Calculated properties

Q: What does rev-vdW-DF2 give for the reaction AlH(CH$_{3}$)$_{2}$* → Al(CH$_{3}$)$_{2}$* + H* on Al-terminated Al$_{3}$Ta(110) precovered with 8.6 CH$_{3}$ per nm² (supercell area of 1.4 nm²) (remark: the layer has a lower arrangement that the search missed; the layer rearranges into a higher form than its reference, and a lower one may exist)?
A: The Al-H bond length in the transition state (breaking bond) is 2.26 Å, the magnitude of the imaginary frequency at the transition state in the rigid-slab approximation is 65 cm^-1 and the ZPE correction to the forward barrier is 0.01 eV.

Q: What does rev-vdW-DF2 give for the reaction AlHF* → AlF* + H* on Al/Ru-terminated RuAl(110)?
A: The Al-H bond length in the transition state (breaking bond) is 2.45 Å, the magnitude of the imaginary frequency at the transition state in the rigid-slab approximation is 361 cm^-1, the q$_{ads}$(TS), net Bader charge is 0.76 e and the ZPE correction to the forward barrier is -0.04 eV.

Task: estimate the rev-vdW-DF2 result for the reaction AlH(Me-amd)* → Al(Me-amd)* + H* on Al/Cu-terminated η2-CuAl(001) (axes b < c < a) (Me-amd: N,N'-dimethylacetamidinate) (remark: the barrier may be too low, as DFT didn't follow the whole path).
Answer: Al-H bond length in the transition state (breaking bond) 2.79 Å, magnitude of the imaginary frequency at the transition state in the rigid-slab approximation 363 cm^-1, q$_{ads}$(TS), net Bader charge -0.38 e and ZPE correction to the forward barrier -0.06 eV